{"compound": "amorphous GaZnO_x (Ga/Zn = 5/1)", "system": "Ga atom (neighbours O at 1.82, 1.87, 1.94 and 1.97 Å; nearest metal Ga at 2.84 Å; 1.64 Å from the defect) at an O vacancy with one H 2.3 Å away (charge 0; as H on metal; the missing O was bonded to 3 Ga; the metals nearest to the vacant site are Ga at 1.6 Å, Ga at 1.7 Å, Ga at 1.9 Å, Zn at 3.2 Å and Ga at 3.3 Å)", "method": "LAK on r²SCAN geometries", "remark": "not checked against measurements; a learned potential made the glass; the isotropic part lacks core polarization; this form is never the stable one in HSE06", "isotropic ⁶⁹Ga hyperfine coupling [MHz]": 651, "principal ⁶⁹Ga hyperfine value (smallest in size) [MHz]": 619, "principal ⁶⁹Ga hyperfine value (middle in size) [MHz]": 620, "principal ⁶⁹Ga hyperfine value (largest in size) [MHz]": 714}
{"compound": "amorphous Ga2O3", "system": "Ga atom (neighbours O at 1.82, 1.85 and 1.93 Å; nearest metal Ga at 2.61 Å; 3.27 Å from the defect) with the most spin in its sphere at an O vacancy holding one H (charge 0; as H on metal; the missing O was bonded to 3 Ga; nearest metals Ga at 1.5 Å, Ga at 2.0 Å, Ga at 3.0 Å, Ga at 3.2 Å and Ga at 3.3 Å)", "method": "LAK on r²SCAN geometries", "remark": "not checked against measurements; a learned potential made the glass; the isotropic part lacks core polarization; this form is never the stable one in HSE06", "isotropic ⁶⁹Ga hyperfine coupling [MHz]": 2059, "principal ⁶⁹Ga hyperfine value (smallest in size) [MHz]": 1985, "principal ⁶⁹Ga hyperfine value (middle in size) [MHz]": 1988, "principal ⁶⁹Ga hyperfine value (largest in size) [MHz]": 2202}
{"compound": "amorphous In-Ga-Zn oxide (In:Ga:Zn = 1:4:1)", "system": "Ga atom (neighbours O at 1.83, 1.83, 1.86 and 1.87 Å; nearest metal In at 2.97 Å; 3.98 Å from the defect) at an O vacancy holding one H (charge 0; as H on metal; the missing O was bonded to 1 In and 2 Ga; nearest metals Ga at 1.7 Å, In at 2.2 Å, Ga at 2.9 Å, Ga at 3.2 Å and Ga at 3.6 Å)", "method": "HSE06 on r²SCAN geometries", "remark": "not checked against measurements; a learned potential made the glass; it may ionize in a larger cell; this method's Ga and In couplings were 30 to 70% too small in two measured radicals; the isotropic part lacks core polarization; this form is never the stable one in HSE06", "isotropic ⁶⁹Ga hyperfine coupling [MHz]": 116, "principal ⁶⁹Ga hyperfine value (smallest in size) [MHz]": 113, "principal ⁶⁹Ga hyperfine value (middle in size) [MHz]": 113, "principal ⁶⁹Ga hyperfine value (largest in size) [MHz]": 122}
{"compound": "amorphous InGaO_x (In/Ga = 1/2)", "system": "Ga atom (neighbours O at 1.82, 1.86, 1.88 and 1.89 Å; nearest metal Ga at 3.04 Å; 2.93 Å from the defect) at an O vacancy with one H 3.7 Å away (charge 0; as H on metal; the missing O was bonded to 3 Ga; the metals nearest to the vacant site are Ga at 1.7 Å, In at 2.2 Å, In at 2.3 Å, In at 3.0 Å and Ga at 3.4 Å)", "method": "HSE06 on r²SCAN geometries", "remark": "not checked against measurements; a learned potential made the glass; this method's Ga and In couplings were 30 to 70% too small in two measured radicals; the isotropic part lacks core polarization; this form is never the stable one in HSE06", "isotropic ⁶⁹Ga hyperfine coupling [MHz]": 90.0, "principal ⁶⁹Ga hyperfine value (smallest in size) [MHz]": 86.0, "principal ⁶⁹Ga hyperfine value (middle in size) [MHz]": 86.0, "principal ⁶⁹Ga hyperfine value (largest in size) [MHz]": 96.0}